DFT results

DD-r2SCAN gives the complex formed by substitutional N and substitutional Ge in elemental silicon (Si) (total magnetization (μB): 0 for q = +1, 1 for q = 0) (remark: such values missed their lab check) a relaxation energy (charge +1, from the geometry of charge 0) of 0.22 eV, a Huang Rhys factor (charge +1, from the geometry of charge 0) of 15, an effective phonon energy (charge +1, along the +1/0 configuration coordinate) of 15 meV, a relaxation energy (charge 0, from the geometry of charge +1) of 0.45 eV, a Huang Rhys factor (charge 0, from the geometry of charge +1) of 24 and an effective phonon energy (charge 0, along the +1/0 configuration coordinate) of 19 meV.
r2SCAN gives a Na dopant on an Al site in aluminium nitride (AlN) (total magnetization (μB): 2 for q = +2, 3 for q = +1) (remark: the spin is unsure; may be a broken-symmetry spin state; one charge would lose its carrier to a band; such values missed their lab check) a relaxation energy (charge +2, from the geometry of charge +1) of 0.33 eV, a Huang Rhys factor (charge +2, from the geometry of charge +1) of 4.1, an effective phonon energy (charge +2, along the +2/+1 configuration coordinate) of 55 meV, a relaxation energy (charge +1, from the geometry of charge +2) of 0.34 eV, a Huang Rhys factor (charge +1, from the geometry of charge +2) of 4.3 and an effective phonon energy (charge +1, along the +2/+1 configuration coordinate) of 57 meV.
HSE06 predicts that the complex formed by a missing O atom and an Al dopant on a Ga site in β-gallium sesquioxide (O site with 3 Ga neighbours at a mean 1.91 Å and Ga site with 6 O neighbours at a mean 2.00 Å, magnetic moment 0 μ_B at q = +2 and 1 μ_B at q = +1, metastable configuration at q = +2) (remark: one charge is never the lowest (negative U); the pair isn't bound at some charges; from an extrapolated curve; such values missed their lab check) has a relaxation energy (charge +1, from the geometry of charge +2) of 2.41 eV.
DD-r2SCAN gives the complex formed by a missing C atom and a F dopant on a C site in 4H-carborundum (both on k sites of C, spin moment 1 μB in charge state +2 and 0 μB in charge state +1, metastable in charge state +1) (remark: such values missed their lab check) a relaxation energy (charge +2, from the geometry of charge +1) of 0.50 eV, a Huang Rhys factor (charge +2, from the geometry of charge +1) of 9.6, an effective phonon energy (charge +2, along the +2/+1 configuration coordinate) of 46 meV, a relaxation energy (charge +1, from the geometry of charge +2) of 0.55 eV, a Huang Rhys factor (charge +1, from the geometry of charge +2) of 9.7 and an effective phonon energy (charge +1, along the +2/+1 configuration coordinate) of 52 meV.
r2SCAN gives a C dopant on a Si site in β-trisilicon tetranitride (total magnetization (μB): 1 for q = +1, 0 for q = 0) (remark: one charge would lose its carrier to a band; from an extrapolated curve; such values missed their lab check) a relaxation energy (charge +1, from the geometry of charge 0) of 1.05 eV.
HSE06 predicts that the complex formed by a missing O atom and a Sc dopant on a Hf site in monoclinic hafnium(IV) oxide in P2₁/c (on O bonded to 3 Hf at 2.08 Å on average, magnetization 1 μB per cell at charge +2 and 0 μB per cell at charge +1) (remark: from an extrapolated curve; such values missed their lab check) has a relaxation energy (charge +2, from the geometry of charge +1) of 1.16 eV and a Huang Rhys factor (charge +2, from the geometry of charge +1) of 35.
HISS predicts that a C dopant on an O site in m-zirconium(IV) oxide (on O bonded to 3 Zr at 2.09 Å on average, magnetization 0 μB per cell at charge +6 and 1 μB per cell at charge +5) (remark: it has rearranged away from the named sites; one charge is never the lowest (negative U); an unsure charge correction; such values missed their lab check) has a relaxation energy (charge +6, from the geometry of charge +5) of 2.32 eV, a Huang Rhys factor (charge +6, from the geometry of charge +5) of 43, an effective phonon energy (charge +6, along the +6/+5 configuration coordinate) of 52 meV, a relaxation energy (charge +5, from the geometry of charge +6) of 1.69 eV, a Huang Rhys factor (charge +5, from the geometry of charge +6) of 29 and an effective phonon energy (charge +5, along the +6/+5 configuration coordinate) of 55 meV.
DD-r2SCAN predicts that the complex formed by the N self-interstitial and a Ge dopant on a Ga site in gallium mononitride (GaN) (total magnetization (μB): 2 for q = +2, 1 for q = +1) (remark: the pair isn't bound at some charges; such values missed their lab check) has a relaxation energy (charge +2, from the geometry of charge +1) of 0.82 eV, a Huang Rhys factor (charge +2, from the geometry of charge +1) of 17, an effective phonon energy (charge +2, along the +2/+1 configuration coordinate) of 45 meV, a relaxation energy (charge +1, from the geometry of charge +2) of 0.88 eV, a Huang Rhys factor (charge +1, from the geometry of charge +2) of 17 and an effective phonon energy (charge +1, along the +2/+1 configuration coordinate) of 48 meV.